compound	symmetry	method	result
LaPt2ZnSi2	P-3m1, No. 164	MACE-MPA-0 (machine-learned potential)	shear modulus (VRH average) 28.36 GPa; Hill-averaged Young's modulus 78.71 GPa; elastic tensor component C11 202.9 GPa; elastic tensor component C12 108.0 GPa; elastic tensor component C13 78.95 GPa; elastic tensor component C33 141.6 GPa
Ca3SnTe4	Pm-3m, No. 221	PET-OMAD-S (machine-learned potential)	shear modulus (VRH average) 24.65 GPa; Hill-averaged Young's modulus 61.95 GPa; maximum phonon frequency at Γ (simulation cell) 173.3 cm⁻¹; Voigt-Reuss-Hill Poisson ratio ν_VRH 0.257; longitudinal wave velocity of the polycrystalline aggregate 3.885 km/s; transverse wave speed c_T in a polycrystalline solid 2.223 km/s
Tl2HfZrS4Cl2	Pm	PBEsol	shear modulus (VRH average) 11.78 GPa; Hill-averaged Young's modulus 31.23 GPa; maximum phonon frequency at Γ (simulation cell) 326.3 cm⁻¹; energy relative to the composition-weighted average of TlHfS2Cl and TlZrS2Cl in their P21/m forms 0.245 meV atom⁻¹; Voigt-Reuss-Hill Poisson ratio ν_VRH 0.325; longitudinal wave velocity of the polycrystalline aggregate 2.829 km/s
AlGaPSb	Pmc2_1, No. 26	PBEsol	shear modulus (VRH average) 36.34 GPa; Hill-averaged Young's modulus 92.12 GPa; maximum phonon frequency at Γ (simulation cell) 429.5 cm⁻¹; energy relative to the composition-weighted average of Al2PSb and Ga2PSb in their Pmc21 forms 7.308 meV atom⁻¹; Voigt-Reuss-Hill Poisson ratio ν_VRH 0.268; Vickers hardness (empirical model) 5.487 GPa